{"compound": "Ag2ZnIn", "space_group": "I4/mmm, #139", "system": "(1 0 0) facet, 6.2-Å-thick slab", "method": "r²SCAN", "calculated Eg [eV]": 0.00}